Simulation summary

Crystal	Case	Theory	Remark	Result
Hf(NEtMe)4 adsorbed on amorphous Al2O3 with 7.2 F per nm²	coverage 0.45 per nm², intact	RPBE-D3//r²SCAN+rVV10	not checked against measurements; one small patch, and a learned potential made the glass; the surface is metastable, as it has a lower form; a bond of the surface opens	ΔE$_{ads}$ (negative means binding) -2.35 eV
amorphous InGaZnO_x (In/Ga/Zn molar ratio 2/2/1)	O atom (neighbours Ga at 1.84 Å (which has 4 O), Ga at 1.88 Å (4 O), In at 2.14 Å (6 O)), defect-free, quenched sample 8	HSE06 ΔSCF on r²SCAN geometries	not checked against measurements; a learned potential made the glass	XPS chemical shift ΔE$_{b}$ of the O 1s level relative to its mean in the defect-free film 0.90 eV
pair of neutral Y and Sn atoms in vacuum	lowest electronic state found, relative to the separate atoms	scalar-relativistic r²SCAN	not checked against measurements	interaction potential at an internuclear distance of 1.3 Å 71.93 eV; interaction potential at an internuclear distance of 1.4 Å 49.19 eV; interaction potential at an internuclear distance of 1.5 Å 33.43 eV; interaction potential at an internuclear distance of 1.6 Å 22.40 eV; interaction potential at an internuclear distance of 1.8 Å 9.527 eV; interaction potential at an internuclear distance of 2 Å 3.272 eV
tBuCOOH adsorbed on Si0.5Ge0.5(100)-(2×1), with one H on each dimer atom	coverage 0.82 per nm², intact	r²SCAN+rVV10	one random arrangement of the alloy; at best metastable, as a reacted form is lower in r2SCAN+rVV10	net Bader charge of the adsorbate -0.03 e; vacuum-level change caused by the adsorbate -0.41 eV